| Formula | Method | Remark | log10 of the forward rate coefficient in s⁻¹ per surface site at 200 °C, for unit coverages of the reactants | log10 of the forward rate coefficient in s⁻¹ per surface site at 300 °C, for unit coverages of the reactants | log10 of the forward rate coefficient in s⁻¹ per surface site at 400 °C, for unit coverages of the reactants | log10 k_b (s⁻¹ per site, unit coverages) at 300 °C |
|---|---|---|---|---|---|---|
| MoO(OH)Br2* + H* → MoOBr2* + H2O* on Mo(110) | harmonic transition-state theory on r²SCAN+rVV10//rev-vdW-DF2 | the same calculation in rev-vdW-DF2 missed its lab check on barriers; only an estimate, as no saddle converged; further bonds break past the saddle | -3.2 | -0.4 | 1.6 | 11.7 |